{"compound": "α-quartz germania", "system": "Al_Ge–H_i complex, charge +1, spin 1/2, about C1 symmetry, nucleus: O with 1 Al at 1.70 Å and 1 Ge at 1.73 Å, 2.7 Å from the atom with the most spin", "method": "r2SCAN on HSE06 geometries", "remark": "HSE06, which gave the structure, may spread the hole too far; in a test radical the isotropic part was over 25% off the all-electron value", "isotropic ¹⁷O hyperfine constant A_iso [MHz]": -22.7, "anisotropic part b of the ¹⁷O hyperfine interaction (A∥ = a_iso + 2b) [MHz]": -27.3}
{"compound": "θ-aluminum oxide", "space_group": "C2/m", "system": "N_O–v_Al complex, charge +3, spin 1/2, on the Al site with 4 O at a mean 1.77 Å and the O site with 3 Al at a mean 1.83 Å, about Cs symmetry, nucleus: O with 3 Al at 1.76 to 1.86 Å, 2.99 Å from the atom with the most spin, mean of 2 alike", "method": "HSE06", "isotropic ¹⁷O hyperfine constant A_iso [MHz]": -3.93, "anisotropic part b of the ¹⁷O hyperfine interaction (A∥ = a_iso + 2b) [MHz]": -1.38, "¹⁷O CQ [MHz]": 3.63, "EFG asymmetry parameter η": 0.33, "atomic spin population (Voronoi partitioning) [electrons]": 0.006, "net p-electron spin within the atom's projector augmented-wave sphere [electrons]": 0.005}
{"compound": "ferroelectric orthorhombic hafnia", "system": "La_Hf center, charge +2, spin 3/2, about C1 symmetry, nucleus: O with 3 Hf at 2.08 to 2.30 Å and 1 O at 2.26 Å, 2.79 Å from the atom with the most spin", "method": "DD-PBE0 on HSE06 geometries", "remark": "a lower, rearranged state exists; the ground state is unsure; the defect's images may have set the spin's place; the electron may be partly the host's own", "isotropic ¹⁷O hyperfine constant A_iso [MHz]": -16.4, "anisotropic part b of the ¹⁷O hyperfine interaction (A∥ = a_iso + 2b) [MHz]": -25.8, "¹⁷O CQ [MHz]": -7.93, "atomic spin population (Voronoi partitioning) [electrons]": 0.484}
{"compound": "HZO", "space_group": "Pc", "system": "Sc_Hf center, polar orthorhombic phase, Hf and Zr in alternate (001) planes, charge 0, spin 1/2, about C1 symmetry, nucleus: O with 1 Hf at 2.02 Å, 1 Zr at 2.12 Å and 1 Sc at 2.16 Å, 2.69 Å from the atom with the most spin", "method": "PBEsol on HSE06 geometries", "remark": "a lower, rearranged state exists", "isotropic ¹⁷O hyperfine constant A_iso [MHz]": -5.06, "anisotropic part b of the ¹⁷O hyperfine interaction (A∥ = a_iso + 2b) [MHz]": -14.1, "atomic spin population (Voronoi partitioning) [electrons]": 0.091}
{"compound": "quartz (silica)", "space_group": "P3221", "system": "Al_Si–Sn_Si complex, charge +1, spin 1, about C1 symmetry, nucleus: O with 1 Si at 1.68 Å and 1 Al at 1.79 Å, 2.76 Å from the atom with the most spin", "method": "HSE06", "remark": "HSE06, which gave the structure, may spread the hole too far", "isotropic ¹⁷O hyperfine constant A_iso [MHz]": -21.6, "anisotropic part b of the ¹⁷O hyperfine interaction (A∥ = a_iso + 2b) [MHz]": -55.7, "¹⁷O CQ [MHz]": -11.8, "EFG asymmetry parameter η": 0.57, "atomic spin population (Voronoi partitioning) [electrons]": 0.727, "integrated s spin density inside the atomic PAW sphere [electrons]": 0.011}
{"compound": "MgO", "space_group": "Fm-3m", "system": "Ga on Mg's site next to interstitial H, charge +1, spin 1/2, about C4v symmetry, nucleus: O with 1 H at 1.03 Å and 5 Mg at 1.93 to 2.18 Å, 1.03 Å from the atom with the most spin", "method": "DD-PBE0 on HSE06 geometries", "remark": "this charge is never the stable one", "isotropic ¹⁷O hyperfine constant A_iso [MHz]": -175, "anisotropic part b of the ¹⁷O hyperfine interaction (A∥ = a_iso + 2b) [MHz]": -29.6, "¹⁷O CQ [MHz]": -4.99, "atomic spin population (Voronoi partitioning) [electrons]": 0.162}
{"compound": "beta-gallium(III) oxide", "system": "C_O–v_O complex, charge -1, spin 1/2, on the O site with 3 Ga at a mean 1.91 Å and the O site with 4 Ga at a mean 2.01 Å, about Cs symmetry, nucleus: O with 3 Ga at 1.83 to 1.95 Å, 3.53 Å from the atom with the most spin, mean of 2 alike", "method": "HSE06", "remark": "this charge is never the stable one", "isotropic ¹⁷O hyperfine constant A_iso [MHz]": -8.32, "anisotropic part b of the ¹⁷O hyperfine interaction (A∥ = a_iso + 2b) [MHz]": -1.42, "¹⁷O CQ [MHz]": 5.95, "EFG asymmetry parameter η": 0.33, "atomic spin population (Voronoi partitioning) [electrons]": 0.012, "integrated s spin density inside the atomic PAW sphere [electrons]": 0.001}
{"compound": "monoclinic ZrO2", "space_group": "P21/c", "system": "Co on Zr's site, charge +2, spin 5/2, about C1 symmetry, nucleus: O with 1 Co at 1.92 Å and 3 Zr at 2.21 to 2.40 Å, 1.92 Å from the atom with the most spin", "method": "r2SCAN on HSE06 geometries", "remark": "a lower, rearranged state exists; the ground state is unsure; in a test radical the isotropic part was over 25% off the all-electron value", "isotropic ¹⁷O hyperfine constant A_iso [MHz]": -5.00, "anisotropic part b of the ¹⁷O hyperfine interaction (A∥ = a_iso + 2b) [MHz]": 1.51}
{"compound": "hexagonal lanthana", "space_group": "P-3m1", "system": "N_O–Zr_La complex, charge +3, spin 1/2, on the O site with 4 La at a mean 2.39 Å, about C1 symmetry, nucleus: O with 1 N at 1.36 Å and 5 La at 2.61 to 2.94 Å, 1.36 Å from the atom with the most spin", "method": "HSE06", "isotropic ¹⁷O hyperfine constant A_iso [MHz]": -23.5, "anisotropic part b of the ¹⁷O hyperfine interaction (A∥ = a_iso + 2b) [MHz]": -39.5, "¹⁷O CQ [MHz]": -10.3, "EFG asymmetry parameter η": 0.66, "atomic spin population (Voronoi partitioning) [electrons]": 0.227, "integrated s spin density inside the atomic PAW sphere [electrons]": 0.004}
{"compound": "anatase (titanium dioxide)", "system": "Co_Ti center, charge -1, spin 2, about Cs symmetry, nucleus: O with 2 Ti at 1.87 to 1.88 Å and 1 Co at 2.09 Å, 2.09 Å from the atom with the most spin", "method": "DD-PBE0 on HSE06 geometries", "isotropic ¹⁷O hyperfine constant A_iso [MHz]": -11.4, "anisotropic part b of the ¹⁷O hyperfine interaction (A∥ = a_iso + 2b) [MHz]": -4.03, "¹⁷O CQ [MHz]": 1.77, "atomic spin population (Voronoi partitioning) [electrons]": 0.095}
{"compound": "zircon-type hafnium silicate", "system": "B_Si–Si_Hf complex, charge -2, spin 1/2, about Cs symmetry, nucleus: O with 2 Si at 1.63 to 1.80 Å and 1 Hf at 2.38 Å, 1.8 Å from the atom with the most spin", "method": "DD-PBE0 on HSE06 geometries", "isotropic ¹⁷O hyperfine constant A_iso [MHz]": -109, "anisotropic part b of the ¹⁷O hyperfine interaction (A∥ = a_iso + 2b) [MHz]": -7.11, "¹⁷O CQ [MHz]": -4.39, "atomic spin population (Voronoi partitioning) [electrons]": 0.053}
{"compound": "tetragonal STO", "system": "Cr_Ti center, charge +1, spin 1/2, about C1 symmetry, nucleus: O with 1 Cr at 1.75 Å, 1 Ti at 2.28 Å and 3 Sr at 2.63 to 2.82 Å, 1.75 Å from the atom with the most spin", "method": "PBEsol on HSE06 geometries", "remark": "some of the distortion may be the host's own", "isotropic ¹⁷O hyperfine constant A_iso [MHz]": 2.46, "anisotropic part b of the ¹⁷O hyperfine interaction (A∥ = a_iso + 2b) [MHz]": -2.89, "¹⁷O CQ [MHz]": -2.14, "atomic spin population (Voronoi partitioning) [electrons]": -0.051}